B2GP-PLYP-D3(BJ)//ωB97X-D3(BJ) run on Si(NH2)3⁻ formation by electron attachment to gas-phase SiCl(NH2)3 with loss of a neutral chlorine atom (remark: not checked against measurements) finished: thermodynamic energy threshold E_thr at 0 K = 4.39 eV
ωB97M-V//ωB97X-D3(BJ) run on the gas-phase dissociative electron attachment e⁻ + SnH2(CO) → SnH(CO)⁻ + H (remark: not checked against measurements) finished: thermodynamic energy threshold E_thr at 0 K = 1.45 eV
PBE0-D3(BJ)//ωB97X-D3(BJ) run on gas-phase dissociative electron attachment e⁻ + Mo(EtCp)(CO) → Mo(CO)⁻ + EtCp (remark: not checked against measurements; a ground state's spin is unsure) finished: thermodynamic energy threshold E_thr at 0 K = 3.24 eV
B2GP-PLYP-D3(BJ)//ωB97X-D3(BJ) run on gas-phase dissociative electron attachment e⁻ + RuCpCl(CO)2 → RuCp(CO)2 + Cl⁻ (remark: not checked against measurements) finished: thermodynamic energy threshold E_thr at 0 K = -0.17 eV
PBE0-D3(BJ)//ωB97X-D3(BJ) run on gas-phase ion-pair formation e⁻ + Mo(iPrCp)H → MoH⁺ + iPrCp⁻ + e⁻ (remark: not checked against measurements; a ground state's spin is unsure) finished: thermodynamic energy threshold E_thr at 0 K = 9.00 eV
ωB97M-V//ωB97X-D3(BJ) run on H⁻ formation from gaseous AlH3(PH3) by electron-induced ion-pair dissociation, leaving AlH2(PH3)⁺ (remark: not checked against measurements) finished: thermodynamic energy threshold E_thr at 0 K = 8.69 eV
PBE0-D3(BJ)//ωB97X-D3(BJ) run on gas-phase ion-pair formation e⁻ + MoCpF → MoCp⁺ + F⁻ + e⁻ (remark: not checked against measurements) finished: thermodynamic energy threshold E_thr at 0 K = 8.95 eV
B2GP-PLYP-D3(BJ)//ωB97X-D3(BJ) run on gas-phase dissociative electron attachment e⁻ + Rh(MeCp)2 → Rh(MeCp) + MeCp⁻ (remark: not checked against measurements) finished: thermodynamic energy threshold E_thr at 0 K = 2.56 eV
CCSD(T)//ωB97X-D3(BJ) run on IrI⁻ formation by electron attachment to gas-phase IrOI with loss of a neutral oxygen atom (remark: not checked against measurements; some of this molecule's thresholds have a large triples correction; a ground state's spin is unsure) finished: thermodynamic energy threshold E_thr at 0 K = 3.03 eV
PBE0-D3(BJ)//ωB97X-D3(BJ) run on gas-phase ion-pair formation e⁻ + SiF3(OPh) → SiF2(OPh)⁺ + F⁻ + e⁻ (remark: not checked against measurements) finished: thermodynamic energy threshold E_thr at 0 K = 11.48 eV
r2SCAN-D4//ωB97X-D3(BJ) run on the gas-phase ion-pair formation e⁻ + SiF3(hfac) → SiF2(hfac)⁺ + F⁻ + e⁻, hfac: hexafluoroacetylacetonato (remark: not checked against measurements) finished: thermodynamic energy threshold E_thr at 0 K = 9.08 eV
B2GP-PLYP-D3(BJ)//ωB97X-D3(BJ) run on gas-phase dissociative electron attachment e⁻ + LaH(vinyl)2 → LaH(vinyl) + C2H3⁻ (remark: not checked against measurements) finished: thermodynamic energy threshold E_thr at 0 K = 2.80 eV
PBE0-D3(BJ)//ωB97X-D3(BJ) run on gas-phase ion-pair formation e⁻ + SiH2(SMe2) → SiH(SMe2)⁺ + H⁻ + e⁻ (remark: not checked against measurements) finished: thermodynamic energy threshold E_thr at 0 K = 8.90 eV
r2SCAN-D4//ωB97X-D3(BJ) run on gas-phase ion-pair formation e⁻ + SiCl2(NCMe) → SiCl2⁻ + MeCN⁺ + e⁻, NCMe: acetonitrile (remark: not checked against measurements) finished: thermodynamic energy threshold E_thr at 0 K = 10.84 eV
r2SCAN-D4//ωB97X-D3(BJ) run on Rh(CO)⁺ formation from gas-phase RhCl(CO) (e⁻ + RhCl(CO) → Rh(CO)⁺ + Cl + 2e⁻) (remark: not checked against measurements; a ground state's spin is unsure) finished: thermodynamic energy threshold E_thr at 0 K = 11.48 eV
B2GP-PLYP-D3(BJ)//ωB97X-D3(BJ) run on gas-phase dissociative ionization e⁻ + GaMe2(SiH3) → GaMe(SiH3) + CH3⁺ + 2 e⁻ (remark: not checked against measurements) finished: thermodynamic energy threshold E_thr at 0 K = 12.85 eV
ωB97M-V//ωB97X-D3(BJ) run on the gas-phase dissociative electron attachment e⁻ + Si(OtBu)2 → Si(OtBu)⁻ + OtBu (remark: not checked against measurements) finished: thermodynamic energy threshold E_thr at 0 K = 4.54 eV
CCSD(T)//ωB97X-D3(BJ) run on In(NH2)⁺ + NH2 + 2e⁻ channel in electron ionization of gas-phase In(NH2)2 (remark: not checked against measurements) finished: thermodynamic energy threshold E_thr at 0 K = 9.09 eV
B2GP-PLYP-D3(BJ)//ωB97X-D3(BJ) run on gas-phase dissociative ionization e⁻ + Ge(OH)(dmap) → Ge(OH)⁺ + dmap + 2 e⁻, dmap: 1-dimethylamino-2-propoxo (remark: not checked against measurements) finished: thermodynamic energy threshold E_thr at 0 K = 11.47 eV
B2GP-PLYP-D3(BJ)//ωB97X-D3(BJ) run on Br⁻ formation from gaseous SiH2Br by electron-induced ion-pair dissociation, leaving SiH2⁺ (remark: not checked against measurements) finished: thermodynamic energy threshold E_thr at 0 K = 8.72 eV
r2SCAN-D4//ωB97X-D3(BJ) run on gas-phase dissociative ionization e⁻ + GaCl2(NMe3) → GaCl2⁺ + NMe3 + 2 e⁻ (remark: not checked against measurements) finished: thermodynamic energy threshold E_thr at 0 K = 9.51 eV
CCSD(T)//ωB97X-D3(BJ) run on gas-phase dissociative ionization e⁻ + AsH2(NMe2) → AsH(NMe2)⁺ + H + 2 e⁻ (remark: not checked against measurements) finished: thermodynamic energy threshold E_thr at 0 K = 9.54 eV
ωB97M-V//ωB97X-D3(BJ) run on gas-phase dissociative electron attachment e⁻ + ZnEt(NH2) → ZnEt + NH2⁻ (remark: not checked against measurements) finished: thermodynamic energy threshold E_thr at 0 K = 2.92 eV
B2GP-PLYP-D3(BJ)//ωB97X-D3(BJ) run on the gas-phase ion-pair formation e⁻ + SeO2(OH) → SeO(OH)⁺ + O⁻ + e⁻ (remark: not checked against measurements) finished: thermodynamic energy threshold E_thr at 0 K = 9.99 eV